Calculated properties

crystal; case; method; remark; log10 of the rate constant of crossing the barrier in s⁻¹ (from the adsorbed state, 800 °C); log10 of the rate constant of crossing the barrier in s⁻¹ (from the adsorbed state, 1000 °C)
otherwise H-covered Si(001)-2×1 with unrebonded SB steps; reaction Si2H6(g) → Si2H5* + H* (dissociative adsorption) at two neighbouring atoms of a step's edge (bare Si and bare Si), 4.73 nm² cell; transition-state theory on r2SCAN+rVV10; "this method missed its lab check on barriers; a spin crossing wasn't calculated; its electronic state is in doubt"; 11.2; 11.3